First-principles data

When the band of the wag of CH2 bonded to two C (one mode per cell) at the reacting site after the step Si-H* + Si(nPr)Cl3 → Si-Si(nPr)Cl2* + HCl on Si(100)-(2×1), with one H on each dimer atom (1.2 nm² cell) is calculated with rev-vdW-DF2 (remark: not checked against measurements; the product may have lower forms), the IR intensity per cell from the dynamic dipole normal to the surface is 0.6 km/mol.

We ran ωB97M-V//ωB97X-D3(BJ) on gaseous GeBrI3 (name: bromotriiodogermane) (remark: not checked against measurements) and found that its adiabatic ionization energy (AIE) including structural rearrangement of the cation is 9.27 eV and its AEA is 2.60 eV.

We ran DFT-HSE06 on a substitutional C impurity at the Bi site (CBi) in rhombohedral Bi<sub>2</sub>Te<sub>3</sub> in R-3m (remark: spin-orbit coupling matters here, and is left out; this method missed its lab check) and found that its E(+1/0) - E<sub>VBM</sub> is 0.03 eV, its E<sub>CBM</sub> - E(+1/0) is 0.81 eV, its E(0/-1) - E<sub>VBM</sub> is 0.72 eV and its E<sub>CBM</sub> - E(0/-1) is 0.12 eV.

We ran DFT-r2SCAN on Si on Hf's site in HfSiO4 in I41/amd (charge -1, C1 symmetry) and found that its mean Si–O distance (defect Si to 3 O neighbours) is 1.750 angstrom and its net μ<sub>spin</sub> is 1 μ_B.

When the etch step (*N)2(*NH)SiCl + HF(g) + HF(g) → (*N)2(*NH)SiF + HCl(g) + HF(g) (HF replacing Cl, with a second HF as the proton's relay) on Cl/NH-terminated β-Si<sub>3</sub>N<sub>4</sub>(0001) (6.0 Cl/nm², 6.0 NH/nm²) (1.50 nm² slab model) is calculated with HSE06-D3(BJ)//r²SCAN+rVV10 with a CCSD(T) cluster correction (remark: not checked against measurements), the pre-reaction coadsorption energy of the two molecules (negative values indicate binding) is -0.48 eV, the reaction energy ΔE<sub>r</sub> (free reactants → free products) is -0.57 eV, the reaction energy from separated reactants to adsorbed products is -0.97 eV and the energy required to desorb both gaseous products is 0.41 eV.

We ran DFT-r2SCAN on S substituting for Al at the Σ3 (112)[1-10] symmetric tilt grain boundary in CsCl-type RuAl (substituting for Al 1.4 Å from the boundary plane, one solute atom per 0.87 nm²) (remark: not checked against measurements; the host has moments that may be an artifact) and found that its solute segregation energy, referenced to a substitutional site in bulk RuAl (negative values favour segregation) is -0.25 eV.

We ran rev-vdW-DF2 on SiCl<sub>2</sub>CH<sub>3</sub> on the (110) surface of tungsten (remark: this method missed its lab check) and found that its formation energy w.r.t. CH<sub>4</sub>(g) + SiH<sub>4</sub>(g) + HCl(g) + H<sub>2</sub>(g) is -3.46 eV.

When O at an interstitial site in amorphous In-Ga-Zn oxide (In:Ga:Zn = 3:2:1 at. ratio) (peroxide site, bond lengths at q = 0: O–In 2.10 and 2.12 Å on one end, O–Zn 2.18 Å and O–In 2.21 Å on the other, E<sub>F</sub> = E<sub>C</sub>, μ_O = ½E(O<sub>2</sub>)) is calculated with HISS (remark: a learned potential made the glass; not checked against measurements, and a related check on crystals missed; one site in one model), the E<sub>f</sub> (q = 0) is 0.63 eV and the E<sub>f</sub> (q = -2) is -1.63 eV.

When hydrolytic cleavage of the germanium–oxygen bond of the GeO<sub>2</sub> model compound GeCl<sub>3</sub>-OGeH<sub>3</sub> by H2O in an aqueous medium (model with 3 extra explicit waters, reacting associatively in pure water) is calculated with PBE0-D3(BJ)/SMD//B3LYP-D4 (remark: this method missed its lab check; the vibrations don't confirm a saddle), the Gibbs free energy change at 25 °C from the separated reactants to transition state 1 (Ge-O bond-forming step) is 38.9 kJ mol⁻¹ and the G(TS4) − G(separated reactants) for Ge-O cleavage at 25 °C is 42.0 kJ mol⁻¹.

We ran PBEsol on r²SCAN+rVV10 geometries on the Pt(001)/P4mm-BaTiO<sub>3</sub>(001)/Pt(001) junction in short circuit (17 cation planes thick, ending in BaO, at -3% biaxial strain, fcc Pt strained to fit the film, single domain) (remark: not checked against measurements; an interface reacted) and found that its out-of-plane electric field E<sub>film</sub> (negative if opposed to the polarization P) is 0.8 MV/cm.

We ran DD-RSH-CAM on a substitutional O impurity at the N site (ON) in c-BN (remark: a lower state may be missing; a further charge may be stable; this method missed its lab check) and found that its highest thermodynamically stable charge state is 1 e and its lower end of the stable charge-state range is -1 e.

We ran DFT-r2SCAN on S substituting for Al at the metastable form of the coincidence interface of RuAl(110) with O-terminated α-quartz SiO2(0001) (most compressed Al site, solute density 1/1.26 nm⁻², coincidence cell 10:6, twist 0°, ε(SiO<sub>2</sub>) = 1.1%, -1%) (remark: not checked against measurements; an idealized interface, with no sites tried inside the SiO2; the partner has distorted; the clean interface may be only metastable; may not be fully relaxed; the host has moments that may be an artifact; the interface was relaxed in a higher electronic state) and found that its solute segregation energy, referenced to a substitutional site in bulk RuAl (negative values favour segregation) is -0.49 eV.